the reaction MoF6* → MoF5* + F* on Mo(110) precovered with 7.1 F per nm², 1.12 nm² cell; RPBE//rev-vdW-DF2 (remark: this method puts whole depositions too far uphill; the layer rearranges into a higher form than its reference, and a lower one may exist; an adsorbed state may be short-lived; it may split as it lands); reaction energy (each species adsorbed separately) -1.00 eV
the reaction SiBr2Cl* → SiBrCl* + Br* on Si-terminated hexagonal MoSi2(10-11); optB88-vdW//rev-vdW-DF2 (remark: not checked against measurements; the surface itself rearranges); reaction energy (each species adsorbed separately) -0.91 eV
Si(100)-(2×1), with one H on each dimer atom, etch step (*O)2(*SiH)SiH + H(g) → (*O)(*SiH)SiH• + *OH (H• breaking the Si-O back bond, from the O side; O inserted in two of its back bonds), 1.18 nm² cell; rev-vdW-DF2//r2SCAN+rVV10 (remark: not checked against measurements); reaction energy (from the separated reactants to the product) -0.31 eV
TiNI* → TiN* + I* on the N/Ti-terminated TiN(100) surface; RPBE//rev-vdW-DF2 (remark: this method puts whole depositions too far uphill); reaction energy (each species adsorbed separately) 0.99 eV
Si0.5Ge0.5(100)-(2×1), with one H on each dimer atom, etch step (*Si)2(*SiH)GeH + F2(g) → (*Si)(*SiH)GeHF + *SiF (F2 breaking the Ge-Si back bond), at a site where one Ge atom starts bonded to H at 1.54, Si at 2.40, Si at 2.41, Si at 2.44 Å, 1.22 nm² cell; RPBE//r2SCAN+rVV10 (remark: not checked against measurements; one random arrangement of the alloy); reaction energy (from the separated reactants to the product) -5.36 eV
the reaction SiHI2* → SiI2* + H* on Ni/Si-terminated NiSi(111); optB88-vdW//rev-vdW-DF2 (remark: not checked against measurements; the surface itself rearranges; a bond is so stretched that an adsorbate may be little more than its pieces); reaction energy (each species adsorbed separately) -0.60 eV
amorphous HfO2 with 6.7 OH per nm², reaction PH3 → PH2* + H*, 1.19 nm² cell; ωB97M-V//r2SCAN+rVV10 (remark: not checked against measurements; one patch of a glass that a learned potential made; other bonds change too); reaction energy (from the separated reactants to the adsorbed products) 1.19 eV
the reaction AlCpCl* → AlCl* + (Cp)* on Al/Rh-terminated RhAl(110); optB88-vdW//rev-vdW-DF2 (remark: this method puts whole depositions too far uphill); reaction energy (each species adsorbed separately) 0.00 eV
dissociation of adsorbed Al(C2H5)3I into adsorbed Al(C2H5)2I and C2H5 on the Al-terminated Al3Ta(110) surface; RPBE//rev-vdW-DF2 (remark: this method puts whole depositions too far uphill); reaction energy (each species adsorbed separately) -0.40 eV
clean ruthenium (0001) surface, reaction Ru(PhEt)(Et-chd) → Ru(PhEt)* + Et-chd* (Ru(PhEt)(Et-chd) = (1-ethyl-1,4-cyclohexadiene)(ethylbenzene)ruthenium) at a full inhibitor layer of aniline (bound by aniline → C6H6N* + ½ H2; 1.9 per nm²), supercell area of 1.57 nm²; r2SCAN+rVV10 (remark: not checked against measurements; a spectator ligand has slipped on or left its metal; the inhibitors move aside, over an unknown barrier); reaction energy (from the separated reactants to the adsorbed products) -0.13 eV
breakdown of Al(CH3)F already adsorbed on Al/Co-terminated CoAl(110) into AlF* and CH3*; rev-vdW-DF2 (remark: this method puts whole depositions too far uphill); reaction energy (each species adsorbed separately) -0.30 eV
surface reaction C2H5(ads) + O(ads) → C2H4(ads) + OH(ads) on Rh(211); optB88-vdW//rev-vdW-DF2 (remark: not checked against measurements); reaction energy (each species adsorbed separately) -0.51 eV
surface reaction CHC(O)CH2O(ads) + O(ads) → CHC(O)CHO(ads) + OH(ads) on Cu(111); RPBE//rev-vdW-DF2 (remark: not checked against measurements); reaction energy (each species adsorbed separately) -0.81 eV
loss of one H atom from adsorbed CH3C(CH3)C(CH3)CH3 to the surface, forming CH3C(CH2)C(CH3)CH3* and H*, on Al-terminated RuAl(100); RPBE//rev-vdW-DF2 (remark: not checked against measurements); reaction energy (each species adsorbed separately) -0.43 eV
amorphous Al2O3 surface bearing 7.2 OH groups per nm², reaction SiH2Cl2 → SiH2Cl* + Cl*, supercell area of 1.11 nm²; r2SCAN+rVV10 (remark: not checked against measurements; a product has no bond to the surface, and might desorb; one patch of a glass that a learned potential made; other bonds change too; the slab has a lower form); reaction energy (from the separated reactants to the adsorbed products) -0.98 eV
reaction TiCl4* + SiH3* → TiCl3* + SiH3Cl* on Si-terminated C49-TiSi2(021) (axes a < c < b); rev-vdW-DF2 (remark: this method puts whole depositions too far uphill; the surface itself rearranges); reaction energy (each species adsorbed separately) -0.10 eV